hydroxylated monoclinic HfO2(-111), with 2.3 terminal OH and 2.3 bridging OH per nm², surface O atom (bonded to 3 Hf, and to Si of the adsorbate; 1.4 Å below the adsorbate-free surface's top heavy atom) beside the adsorbed product of the step O-SiH2(NHtBu)* + H2O → O-SiH2(OH)* + tBuNH2 (earlier: SiH2(NHtBu)2 binds at O-H and loses NHtBu as tBuNH2), coverage 0.76 per nm²; PBEsol ΔSCF on r2SCAN+rVV10 geometries (remark: its lab check passed, but had no case like this; the product may have lower forms); core-level O 1s binding energy (from the vacuum level of the adsorbate-free surface, calibrated to one measured line) 535.85 eV; core-level O 1s binding-energy shift (relative to the substrate's own line) 0.50 eV